Crystal, Space group, Case, Theory, Remark, Formation energy [eV]
Ge2Si, #5, "V_Ge^0 (site 2 of 4), 24-site supercell, μ_Si at the Si-rich limit", PBEsol, -, 2.36
MgZnO2, #26, "Zn_i^0, relative to the pure elements, supercell of 32 atoms", MACE-MPA-0 (machine-learned potential), -, 3.73
BaAgZn2, #166, "N_i^0, relative to the pure elements, supercell of 32 atoms", PBEsol, -, -0.29
GaAl5P4As2, P3m1, "neutral Ga-on-P antisite (site 1 of 4), 36-atom cell, from the pure elements", PBEsol, -, 3.49
Na2RhF6, P-31m, "neutral Na interstitial, 27-atom cell, from the pure elements", PBEsol, doubtful, -3.71
Mg3Zn3S5Se, #8, "Zn_Mg^0 (next to 4 S), relative to the pure elements, supercell of 36 atoms", PBEsol+D3, doubtful: it includes the strain energy of another functional's geometry, 1.44
CoCuAl2, #225, "Al_Cu^0, relative to the pure elements, supercell of 32 atoms", LDA, doubtful: it includes the strain energy of another functional's geometry, 0.58
ScZr4N, P-1, "neutral Zr interstitial, 36-atom cell, from the pure elements", r2SCAN+SOC, doubtful: it includes the strain energy of another functional's geometry, 2.70
BaCaMgTe3, Cmcm, "neutral Ca-on-Mg antisite, 36-atom cell, from the pure elements", rev-vdW-DF2, doubtful: it includes the strain energy of another functional's geometry, -0.63
NbIrCo4, #216, "N_i^0, relative to the pure elements, supercell of 24 atoms", r2SCAN+rVV10, doubtful: it includes the strain energy of another functional's geometry, 1.20
RhCu2Zn5, #12, "V_Zn^0 (next to 4 Rh and 8 Zn), relative to the pure elements, supercell of 32 atoms", r²SCAN, -, 0.84
MgCd3Zn2O6, #6, "V_Cd^0 (site 3 of 3), relative to the pure elements, supercell of 24 atoms", r²SCAN, -, 5.38
Pb3SnS4, #38, "S_Pb^0 (site 1 of 2), relative to the pure elements, supercell of 24 atoms", HSE06, doubtful: it includes the strain energy of another functional's geometry, 2.89
Ag2Te3Mo3O16, #5, "Ag_i^0, relative to the pure elements, supercell of 24 atoms", LDA, doubtful: it includes the strain energy of another functional's geometry, 1.35
VMo3Ge5Si3, Pm, "neutral Si vacancy (next to 3 Ge, 4 Mo, 2 Si and 1 V), 24-atom cell, from the pure elements", LDA, doubtful: it includes the strain energy of another functional's geometry, 3.91
Cd2SeTe, #25, "V_Cd^0 (site 1 of 6), relative to the pure elements, supercell of 24 atoms", r²SCAN, -, 3.73
NiCu7Zn4, #2, "V_Zn^0 (site 2 of 2), relative to the pure elements, supercell of 24 atoms", r²SCAN, -, 1.27
manganese(II) fluorosulfate, #147, "V_F^0, relative to the pure elements, supercell of 33 atoms", optPBE-vdW, doubtful: it includes the strain energy of another functional's geometry, 2.89
CdZn5S5Se, #8, "V_Zn^0 (site 1 of 5), relative to the pure elements, supercell of 36 atoms", r2SCAN+rVV10, doubtful: it includes the strain energy of another functional's geometry, 4.18
In5AlAs2Sb4, #25, "In_Sb^0 (site 4 of 4), relative to the pure elements, supercell of 24 atoms", r²SCAN, doubtful: it includes the strain energy of another functional's geometry, -0.06
Te2Se, R3m, "neutral Se vacancy, 48-atom cell, Te-rich", LDA, doubtful: it includes the strain energy of another functional's geometry, 1.09
SrAg6F8, R-3, "neutral F vacancy (7-fold site), 30-atom cell, from the pure elements", HSE06, doubtful: it includes the strain energy of another functional's geometry, 2.53
W2GeSi3, #11, "V_Si^0 (site 1 of 3), relative to the pure elements, supercell of 24 atoms", PBEsol, -, 2.55
Ga2SSe2, #109, "Ga_i^0, relative to the pure elements, supercell of 50 atoms", PBEsol, -, 1.38
LaNb2Al4, #139, "V_La^0, relative to the pure elements, supercell of 28 atoms", LDA, doubtful: it includes the strain energy of another functional's geometry, 3.10
FeCoGa, #107, "Fe_Co^0, relative to the pure elements, supercell of 27 atoms", PET-OMat-S (machine-learned potential), -, 0.10
LiTaIrAl, #216, "V_Ta^0, relative to the pure elements, supercell of 32 atoms", PBEsol, -, 2.96
Zr2In9, P-3, "neutral In vacancy (11-fold site), 33-atom cell, In-rich", r²SCAN, doubtful, 0.33
HfZrSnN, P-6m2, "neutral N vacancy, 32-atom cell, from the pure elements", r2SCAN+SOC, doubtful: it includes the strain energy of another functional's geometry, 3.58
Ti3Cu, #123, "Cu_Ti^0 (next to 4 Cu and 8 Ti), 32-site supercell, μ_Cu at the Cu-rich limit", HSE06, doubtful: it includes the strain energy of another functional's geometry, 0.50
NiCu3, #139, "V_Ni^0, 32-site supercell, μ_Cu at the Cu-rich limit", MACE-MPA-0 (machine-learned potential), -, 0.99
In7GaSe7S, #6, "V_Se^0 (site 2 of 7), relative to the pure elements, supercell of 32 atoms", LDA, doubtful: it includes the strain energy of another functional's geometry, 2.48